Sc12TiAl3 (P4/mmm), La substituting for Sc (site 1 of 5), 1 in 24 by DFT (r2SCAN) => energy of substitution 0.30 eV
Fe4Pt5Ni(110) (P4/mmm), 7.6 Å thick layer by hybrid DFT (HSE06) => calculated E_g 0.00 eV
Pd2AgGa(110) (P4/mmm), 8.2 Å thick layer by hybrid DFT (HSE06) (remark: doubtful) => work function φ 4.56 eV
Ag2Cu3In (P3m1), Ni substituting for Ag (site 3 of 4), 1 in 16 by DFT (PBEsol) (remark: doubtful) => energy of substitution 0.47 eV
rock-salt TaC (Fm-3m) by DFT (r2SCAN) => a-axis lattice constant 4.462 angstrom [measured: a = 4.455 Å (B1 (NaCl), MC_x)]
RhSbSe4 (C2/m), sheet, 2 layers by DFT-LDA => calculated smallest direct gap 0.922 eV
MgCu2O3 (Pmmn), Ta substituting for Mg, 1 in 8 by DFT (PBEsol) => energy of substitution -0.84 eV
IrNi4, (100) film, slab thickness ca. 8 Å, Miller indices {310} in the underlying cubic lattice, Fe substitution at the outermost Ni positions by DFT (r2SCAN) => electronic density of states near the Fermi level (within about 0.2 eV) 0.815 states/eV per atom, spin polarisation in the vicinity of the Fermi level -51.30 %, maximum site-projected spin moment 3.360 μ_B
SrPbGe (Pnma) by DFT (r2SCAN) => formation energy per atom -0.43 eV/atom
Mn2InTaO6 (R3), fluorine substitutional on oxygen (site 1 of 2), 1-in-24 replacement by DFT (r2SCAN) (remark: doubtful) => total magnetic moment per cell 0.407 μ_B, maximum site-projected spin moment 4.320 μ_B
Zr3FeSi3 (C2/m) by HSEsol => electronic density of states near the Fermi level (within about 0.4 eV) 0.314 states/eV per atom
AuCuZn2 (Pmmn), (100) surface, 8.8 Å film by hybrid DFT (HSE06) (remark: doubtful) => electronic density of states near the Fermi level (within about 0.2 eV) 0.338 states/eV per atom
beta-As2Te3, sheet, 3 layers thick by rVV10 => cleaving energy 0.49 J/m2
Pb6Se5Te (Pmmm), neutral vacancy on the selenium sublattice (site 1 of 3), supercell size: 24 atoms, reference: pure elements by MACE-MPA-0 (machine-learned potential) => defect formation enthalpy ΔH_f 2.05 eV
HfGeSe(100) (P4/nmm), 3.7 Å thick layer by HSEsol+SOC => calculated E_g 0.00 eV
La2Hf2O5Se2(101) (I4/mmm), 8.0 Å thick layer by r2SCAN+rVV10 => E_vac − E_CBM 2.06 eV